MoFeSi [F-43m] / r2SCAN+rVV10 / density: 7.22 g/cm³ / formation energy with respect to competing phases: 129 meV/atom / cohesive energy of the solid: 5.47 eV atom⁻¹ / electronic DOS g(EF): 0.04 per eV per atom
Li3UO3N [Immm] / r²SCAN / ΔHf: -2.35 eV atom⁻¹
Ti3ON3 [I-43m] / r²SCAN / calculated VBM–CBM gap: 0.00 eV
Mn3N (10-10) surface [P6_322] / r²SCAN / work function: 3.40 eV